First-principles data

1. Ta2Pd4Au3(001) surface in C2/m, No. 12, 16.3 Å film: r²SCAN+SOC theoretical band gap 0.00 eV
2. Sr3Mg2 in P4/mmm: PET-OMAD-S (machine-learned potential) incompressibility 17 GPa
3. Sc6In2O in Fm-3m, neutral O vacancy, 36-atom cell: PBEsol mean density of states in a window of roughly ±0.4 eV centred on E_F 1.041 states/eV per atom
4. antiperovskite Ba3SnO in Pm-3m: AM05 theoretical band gap 0.00 eV
5. Ta2W2Ru in I4/mmm, No. 139, Ru(Ta)^{0} defect, 25-atom cell: PBEsol mean density of states in a window of roughly ±0.4 eV centred on E_F 0.669 states/eV per atom
6. Nb2VAu2(001) surface in I4/mmm, No. 139, 15.2 Å film: r²SCAN+SOC mean density of states in a window of roughly ±0.2 eV centred on E_F 0.760 states/eV per atom
7. IrPt8 in I4/mmm, (001) surface, 3.9 Å film: HSE06 E_vac − E_F 5.74 eV
8. Hf3TiC2N2 in P4/mmm, No. 123, V(C)^{0} defect (next to 6 Hf), 32-atom cell, from the pure elements: r²SCAN+SOC formation enthalpy 2.22 eV
9. NaBa3Nb2O9 in P-3m1, No. 164, N(O) defect (next to 2 Nb), 1 in 18: r2SCAN substitution energy E_sub 4.95 eV
10. Mg3Sc3CuGe2 in P-62m, (10-10) surface, 12.1 Å film: r2SCAN E_vac − E_F 3.24 eV
11. Sn7Ge6Si3 in Pm, neutral Ge-on-Si antisite (site 1 of 3), 32-atom cell: BEEF-vdW theoretical HOMO-LUMO energy gap ΔE_HL 0.000 eV
12. NbWAl6(010) surface in C2/m, No. 12, 7.7 Å film: PBEsol E_vac − E_F 4.49 eV
13. NaAlSe2(100) surface in I4/mcm, No. 140, 11.3 Å film: GW (G₀W₀@r²SCAN) theoretical band gap 4.39 eV
14. SrCa4Mg(101) surface in P4/mmm, No. 123, 11.6 Å film: PBEsol surface energy γ 0.58 J m-2
15. CuNb2Sb3 in P-4m2, No. 115: mBEEF volume per atom 19.2 Å³/atom
16. Y3RhPd2Sn3 in P31m, No. 157: mBEEF mean density of states in a window of roughly ±0.4 eV centred on E_F 0.392 states/eV per atom
17. Rb2TcCl2I4(110) surface in C2/m, No. 12, 18.3 Å film: r²SCAN+SOC E_vac − E_F 5.36 eV
18. VMo in Fd-3m, (311) surface, 11.0 Å film: PET-OMat-S (machine-learned potential) surface energy γ 3.00 J m-2
19. NbWMo3 in I4mm, (100) surface, 9.5 Å film: HSE06 (remark: doubtful: it includes the strain energy of another functional's geometry) surface energy γ 3.82 J m-2
20. NbPt6Ni2(100) surface in C2/m, No. 12, 11.0 Å film: r2SCAN E_vac − E_F 5.11 eV
21. K4AuBr2Cl in P2/m, No. 10: PET-OMAD-S (machine-learned potential) incompressibility 13 GPa
22. YbPt3(111) surface in Pm-3m, No. 221, 9.3 Å film: r2SCAN (remark: doubtful) mean density of states in a window of roughly ±0.2 eV centred on E_F 4.121 states/eV per atom
23. Ag5SnSe6 in C2/m, No. 12, V(Ag)^{0} defect (site 1 of 3), 36-atom cell, from the pure elements: r2SCAN formation enthalpy 0.49 eV
24. CsSnBi in P63mc: PET-MAD-S 1.6 (machine-learned potential) incompressibility 18 GPa
25. Ca3Pt2In3 in P-62m: HSEsol theoretical band gap 0.00 eV
26. SrHN in I4mm, (100) surface, 9.4 Å film: r2SCAN surface energy γ 0.90 J m-2
27. Ti4AlAsN2 in P-6m2: r2SCAN lattice constant a 3.086 Å, lattice parameter c 12.64 Å
28. RhZn2Ga in P63/mmc, (0001) surface, 11.9 Å film: LDA (remark: doubtful: it includes the strain energy of another functional's geometry) surface energy γ 1.29 J m-2
29. Ta3W5(110) surface in P4/mmm, No. 123, 11.3 Å film: r2SCAN average nearest-neighbor distance ⟨d_NN⟩ 2.711 Å, distance between the top and bottom atomic planes of the slab 9.036 Å, min. internuclear distance 2.645 Å
30. Cu3Au-type Ni3Sn, Y(Sn) defect, 1 in 8: r²SCAN+SOC mean density of states in a window of roughly ±0.4 eV centred on E_F 0.805 states/eV per atom
31. LiSr4TaNb2O12 in I4/mmm, No. 139: mBEEF formation enthalpy -3.12 eV per atom
32. Ge2Si in P21, No. 4: HSE06 theoretical minimum direct energy gap 1.386 eV